Computed values

| crystal | symmetry | method | remark | cell volume per atom [Å³/atom] |
|---|---|---|---|---|
| MoWCoNi4Cu | I4mm | PET-OMat-S (machine-learned potential) | - | 12 |
| Al2InGaTe2Se2 | Pm | HSE06+D3 | - | 29 |
| PbClBr | Pnma | GGA-PBEsol | - | 27 |
| SrCa2NSb | P4/mmm | PET-OMat-S (machine-learned potential) | - | 25 |
| tetragonal HfTiCrIr | I4/mmm, #139 | r²SCAN | doubtful | 16 |
| hexagonal Mn3Sn | P6_3/mmc, #194 | PET-OMat-S (machine-learned potential) | - | 13 |
| hexagonal Rb2NaAs | P6_3/mmc, #194 | r²SCAN | - | 36 |
| orthorhombic MnGaIn | Amm2, #38 | r²SCAN | doubtful | 20 |
| monoclinic K5RbBr6 | Cm, #8 | r²SCAN | - | 37 |
| monoclinic HfZrTaTiO8 | P2, #3 | r²SCAN | - | 13 |
| rhombohedral Y2Co3Rh | R-3m, #166 | GGA-PBEsol | not the ground state | 15 |
| tetragonal TiAl3N4 | I4/mmm, #139 | GGA-PBEsol | - | 9 |